Computed values

DFT (PBEsol) predicts that Ge4S2Se3Sn (R3m) has a min. optical phonon freq. at Γ (imag. as negative) of 45.50 cm-1. SevenNet-0 (machine-learned potential) predicts that Ba2CaLi4P4Sr (C2/m) has an arithmetic mean of the Voigt and Reuss shear moduli of 19.56 GPa, a Young's modulus E in the Hill approximation of 51.31 GPa, a maximum zone-centre vibrational frequency of the computational cell of 372.3 cm-1, an alloy formation enthalpy from the P-3m1 parent compounds Li2BaCaP2 and Li2BaSrP2 of 6.232 meV atom⁻¹, a ν (Hill average) of 0.312 and a polycrystalline longitudinal sound velocity of 4.649 km s⁻¹. r2SCAN+rVV10 gives Si substituting for C in a sheet of CoC4N2H4Cl2 (1 in 8) a total spin moment ms of the cell of 4 μB and a largest single-site spin moment (m_max) of 2.544 μB. DFT (PBEsol) gives the (100) surface plane of zircon gadolinium vanadate (10.8 Å thick film) an electron affinity χ of 4.5 eV. DFT (PBEsol) gives Zr on the Sr site in CaInNSr2 (P4/mmm) (site fraction 1/16) a N(E) within ~0.4 eV of EF of 0.754 states/eV per atom. DFT (PBEsol) gives AlAs3BGa (Imm2) a reciprocal of the direction-averaged inverse hole effective mass of 0.174 m0, an arithmetic mean of the Voigt and Reuss shear moduli of 52.22 GPa, a Young's modulus E in the Hill approximation of 130.3 GPa, a ν (Hill average) of 0.247 and a Vickers hardness (empirical model) of 7.885 GPa. DFT (PBEsol) gives a neutral vacancy on the Al sublattice (next to 3 Al, 4 Pt and 3 Ru) in Al4NiPt4Ru3 (Cm) (36 atoms per supercell, pure elements as reference) an E_f of 1.4 eV. BEEF-vdW predicts that a film with its surfaces parallel to the (11-20) planes of Ga4N3P (about 8 Å thick, orientation given in the ordered crystal's axes, with arsenic in place of the outermost phosphorus) has a theoretical direct band gap of 0.532 eV. HSE06 hybrid DFT predicts that a neutral vacancy on the Mo sublattice in MoRhZr2 (P4/mmm) (32-atom supercell) has a N(E) within ~0.4 eV of EF of 0.705 states/eV per atom. PET-OMAD-S (machine-learned potential) gives Al12Ta3W (Immm) a transverse sound velocity vt of the polycrystalline aggregate of 3.363 km s⁻¹ and a Debye temperature from elastic wave velocities of 447.1 K. As measured, bulk Sc2S3 (Fddd) has a band gap of 2.8 eV. r2SCAN meta-GGA predicts that the (010) surface plane of scandium(III) sulfide (Fddd) (7.7 Å thick film) has a theoretical energy gap of 1.5 eV. HISS predicts that a neutral Au vacancy (11-fold site) in Au7Cu2 (P-62m) (27-atom cell) (remark: doubtful) has a N(E) within ~0.4 eV of EF of 0.249 states/eV per atom. vdW-DF3-opt1 predicts that 1T-hafnium ditelluride has a N(E) within ~0.4 eV of EF of 0.268 states/eV per atom. r2SCAN meta-GGA gives CaGeMg (Pnma) a formation enthalpy of -0.7 eV/atom. r2SCAN meta-GGA predicts that a neutral In-on-Mg antisite defect (next to 1 Ga, 7 In and 4 Mg) in Ga2In3Mg4 (C2/m) (36 atoms per supercell, pure elements as reference) has an E_f of 0.3 eV. r2SCAN+rVV10 gives Co on the Ag site (site 1 of 2) in silver ditungstate (P-1) (site fraction 1/8) a total spin moment ms of the cell of 2.063 μB and a largest single-site spin moment (m_max) of 2.173 μB. r2SCAN+SOC gives AgBaCuSb2 (P4/nmm) a N(E) within ~0.4 eV of EF of 0.322 states/eV per atom. r2SCAN meta-GGA gives Zn substituting for Au in NaAuTe (P63/mmc) (1 in 8) a unit-cell parameter a of 4.664 Å, a cell parameter along the c axis of 8.311 Å, a mean dopant-site bond length (CN = 3) of 2.704 Å and a relative variation of the volume per atom of -1.750 %. WC gives ClI4Rb5 (Immm) a reciprocal of the direction-averaged inverse hole effective mass of 1.374 m0. DFT (PBEsol) gives the (110) surface plane of C6Ta5W (C2/m) (8.9 Å thick film) a surface energy of 2.6 J/m2. optB86b-vdW gives the (10-11) surface of Ag3Te (P63/mmc) (10.6 Å film) an E_vac − EF of 4.7 eV. r2SCAN+SOC gives a neutral vacancy on the Cu sublattice (9-fold site) in AgAlCu2 (P4mm) (32 atoms per supercell, pure elements as reference) an E_f of 0.7 eV. HSE06 hybrid DFT gives Cl4Cu2Zn (I-42m) a theoretical energy gap of 3.1 eV. r2SCAN meta-GGA gives the (010) surface plane of Al4As3InP2 (Cm) (4.0 Å thick film) an electron affinity χ of 3.6 eV.